trinickel boride in Pnma, (010) face / DFT-r2SCAN / r²SCAN ΔE_ads(C) 1.83 eV / r²SCAN ΔE_ads(O) -0.63 eV / E_ads(C) − E_ads(O) (r2SCAN) 2.46 eV